Calculated properties

Q: What does r2SCAN+rVV10 give for W(NtBu)2(NMe2)2 adsorbed on bare Al(111) (coverage 0.69 per nm², intact)?
A: The closest bonding distance of adsorbate W to surface Al is 3.16 Å, the closest bonding distance of adsorbate N to surface Al is 2.03 Å, the largest-magnitude change in W-N bond length on adsorption (signed) is 0.239 Å and the largest-magnitude change in C-N bond length on adsorption (signed) is 0.030 Å.